revTPSS gives zinc-blende aluminum nitride an electron band mass of 0.36 m_e.